First-principles data

LaCu3 [Pnma]
functional: r2SCAN
shear modulus: 22 GPa
Young's modulus: 62 GPa

Sc2SiTe4 [C2/m]
functional: r2SCAN+rVV10
shear modulus: 26 GPa
Young's modulus: 64 GPa

petzite Ag3AuTe2
functional: r2SCAN+rVV10
shear modulus: 13 GPa
Young's modulus: 36 GPa

L12 TiRh3
functional: r2SCAN
shear modulus: 140 GPa
Young's modulus: 354 GPa

Ca6Zn2In [Immm]
functional: r2SCAN+rVV10
shear modulus: 16 GPa
Young's modulus: 40 GPa

Mn2GaB2 [Cmmm]
functional: r2SCAN
shear modulus: 105 GPa
Young's modulus: 251 GPa

Ag8Al [I4/mmm]
functional: r2SCAN
shear modulus: 30 GPa
Young's modulus: 83 GPa

Li4Co3Sn3Sb2O16 [Cm]
functional: r2SCAN+U
shear modulus: 68 GPa
Young's modulus: 174 GPa